According to r²SCAN, BaGaON [Pca21] (remark: signs depend on the cell's orientation) has an electronic part of the linear electro-optic coefficient r33 of 1.43 pm/V, an electronic part of the linear electro-optic coefficient r42 of -0.49 pm/V, an electronic part of the linear electro-optic coefficient r13 of -0.52 pm/V, an electronic part of the linear electro-optic coefficient r23 of -0.48 pm/V and an electronic part of the linear electro-optic coefficient r51 of -0.50 pm/V.
At the r²SCAN level, olivine-type CaYGaO4 shows an avg. on-site spring constant k of Ca of 160 N/m, an avg. on-site spring constant k of Y of 217 N/m, an avg. on-site spring constant k of Ga of 370 N/m and an avg. on-site spring constant k of O of 191 N/m.
According to HSE06 with spin–orbit coupling, SrYScTe4 [P2/m] has an intrinsic carrier density at 600 K of 2.3e+16 per cm³ and an intrinsic carrier density at 900 K of 5.2e+17 per cm³.
According to r2SCAN+U and HSE06, YCr3(BO3)4 [R32] has a max. longitudinal piezo coefficient e of 0.64 C/m², a maximum longitudinal piezoelectric strain coefficient of 5.7 pC/N, a largest shear piezoelectric strain coefficient of 14.3 pC/N, a magnitude of d_h of 0.0 pC/N, a longitudinal g_max of 57.3 mV m/N and a max. thickness-mode k² of 1.2 %.
According to r²SCAN, LiCrS2 [P-3m1] has a calculated E_gap of 1.84 eV.
According to r2SCAN with spin–orbit coupling, IrSiS [P21/c] (remark: The undoped crystal's own electrons and holes change the coefficient by 10 μV/K or more up to 10¹⁸ per cm³ at 900 K, and the second set's often at heavier doping and lower temperature too. Those values hang on the gap, and on giving electrons and holes the same relaxation time. r2SCAN usually makes a gap too narrow. HSE06 gives these bands a gap of 1.75 eV) has an intrinsic carrier density at 600 K of 1.1e+15 per cm³ and an intrinsic carrier density at 900 K of 1.3e+17 per cm³.
According to r²SCAN, CsTe2O6 [R-3m] (calculated at 300 K) has a κ_ph ∥ a of 2.6 W/m·K, a lattice thermal conductivity along the b axis of 2.6 W/m·K and a lattice thermal conductivity along [001] of 2.5 W/m·K.
At the r²SCAN level, SrPtSi [P213] shows a maximum phonon energy of 49 meV.
According to HSE, the As(3d5/2) photoemission peak of NbAs [I41md] (remark: The crystal has few states at the Fermi level, so the lifted electron may raise that level in the supercell, and the energy with it. In r2SCAN such crystals' lines lay up to 0.8 eV above those with the electron taken out) has an E_B referred to the Fermi level of 40.55 eV.
At the r²SCAN level, LaNiIO6 [P312] (calculated at 600 K) shows a lattice contribution to the thermal conductivity of 3.1 W/m·K, a κ_L (isotopically pure) of 3.2 W/m·K, a κ_L at 100 nm grain size of 2.6 W/m·K, a lattice thermal diffusivity of 1.1 mm²/s, a ρc_v of 2.85 MJ/(m³ K) and a mode-heat-capacity-weighted average anharmonic linewidth as a percentage of frequency of 3.0.
According to HSE, Ca3AsP [P21/c] has a clamped-ion dielectric permittivity ε(∞) of 7.40, a refractive index n of 2.72, a birefringence of 0.076, a reflectance R (hν < E_g) of 0.214 and an electronic polarisability of 21.4 Å³ per formula unit.
According to r²SCAN, Mg2CdSeS2 [Cmc21] has a temperature coefficient of the band gap at room temperature of -0.91 meV/K, a zero-point renormalisation (ZPR) of E_g of -175 meV, a ΔE_g at room temperature relative to the static-lattice gap of -357 meV, a band gap shift ΔE_g at room temperature relative to 0 K of -182 meV and an average electronic dielectric constant of 4.50.